Within WC, AuBiTe2 (space group P3m1, trigonal) is found to have a density of electronic states g(E) within roughly 0.2 eV on either side of the Fermi level of 0.292 states/eV per atom. Within HSE03, InGa2B2P5 (space group I-4m2) is found to have a computed E_g of 1.00 eV. A two-dimensional structure of TaS2 (biaxial strain ε_∥ = +0.75%) was studied in GGA-PBEsol, where its frequency of the lowest Γ-point optical mode (negative values denote imaginary frequencies) equals 223.2 cm⁻¹. Within GGA-PBEsol, a two-dimensional structure of ordered AlSe0.5S0.5 (with the lattice vectors of Ga2SeS) is found to have an ionization energy of 6.03 eV. Within r²SCAN, MgZn4CdO6 (space group P3m1) (+1.6% biaxial strain in the (0001) plane) (remark: doubtful: it includes the strain energy of another functional's geometry) is found to have a total energy per atom referenced to zero strain of 9.483 meV/atom. Cr4CN3 (space group Pm-3m, cubic) was studied in MACE-MPA-0 (machine-learned potential) (remark: not the ground state), where its cell volume per atom equals 8.2 Å3/atom. Within SCAN, YSc2N3 (space group P21/m) (remark: doubtful) is found to have a m_e* of 0.23 m_0. Ag2PdSn (space group Pm, monoclinic) (-0.5% biaxial strain parallel to (100)) was studied in r²SCAN, where its d_max from Sn to its first coordination shell equals 3.162 Å and its out-of-plane strain normal to (100) equals 0.677 %. InTaO4 (space group P-4m2, tetragonal) was studied in GGA-PBE (remark: doubtful: it includes the strain energy of another functional's geometry), where its formation energy per atom equals -2.21 eV/atom. Within r²SCAN, Cr2AuO4 (space group Fd-3m) is found to have a net magnetic moment μ of 0.71 μB per atom. Within vdW-DF-cx, ordered Hf0.5Ti0.5NbO4 (space group C222, orthorhombic) (remark: doubtful: it includes the strain energy of another functional's geometry) is found to have a formation energy per atom of -3.04 eV/atom. ordered Hf0.25Zr0.75O2 (space group P-4m2, tetragonal) (uniaxial [110] strain of -3%) was studied in GGA-PBEsol, where its computed E_g equals 4.05 eV.